Computed values

## the transition state of the gas-phase abstraction PtCl2(CO)2 + GeH3 → PtCl(CO)2 + GeH3Cl, doublet path
ωB97X-D3(BJ) results
r_Pt–Cl (breaking bond): 2.54 Å
Mayer bond order of the breaking Pt–Cl bond: 0.42
d(Ge–Cl) of the forming bond: 2.45 Å
Mayer bond index for the forming Ge-Cl bond: 0.52